K4Ag2SbAs (space group #38) by LDA (VWN) (remark: doubtful: it includes the strain energy of another functional's geometry) -> formation energy referenced to the Cmcm phases of K2AgAs and K2AgSb 3.372 meV/atom